Compound & Symmetry & Theory & Volume [Å³ per atom] \\
\hline
Tl$_2$Li$_2$SiS$_6$ & Cc, monoclinic & DFT (r2SCAN) & 22.9 \\